Computed values

harmonic transition-state theory on RPBE//rev-vdW-DF2 run on reaction Al(CH3CH(CH2)CH3)(Cp)* → Al(CH3CH(CH2)CH3)* + (Cp)* on Al/Cu-terminated η2-CuAl(001) (axes b < c < a) finished: log10 of the forward rate constant in s⁻¹ at 200 °C = 9.7, log10 of the forward rate constant in s⁻¹ at 300 °C = 10.0, log10 of the forward rate constant in s⁻¹ at 400 °C = 10.1, log10(k_rev/s⁻¹) at 300 °C, per site at unit coverages = 4.9
DFT-PBEsol run on pristine Ir(111) slab, band of the symmetric C-H stretch of CH2 bonded to C and Ir (one mode per cell) at the reacting site after the step ZnEt* → Zn* + Et* (earlier: ZnEt2 dissociates at its bond to Et), in-plane cell area of 1.0 nm² (remark: the product may have lower forms) finished: mean bond distance of the stretching bonds = 1.104 Å
DFT-PBEsol run on monoclinic (P21/c) Hf0.75Zr0.25O2 with Mg on 3.12% of the cation sites and compensating vacancies on 1.56% of the O sites, stress-free, one quasi-random Hf23Zr8MgO63 cell (remark: not checked against measurements) finished: shortest axis of the pseudocubic unit cell = 5.111 Å, median of the three pseudocubic lattice parameters = 5.172 Å, length of the longest pseudocubic cell edge = 5.280 Å
rev-vdW-DF2 run on Si0.5Ge0.5(100) dimer row with OH on Si and H on Ge in every dimer, alternating side to side, band of the O-H stretch of OH bonded to Si (3 modes per cell) at the reacting site before the step O-H* + HfCl4 → O-HfCl3* + HCl, in-plane cell area of 1.2 nm² (remark: not checked against measurements; one random arrangement of the alloy) finished: IR intensity per cell from the dynamic dipole normal to the surface = 38 km/mol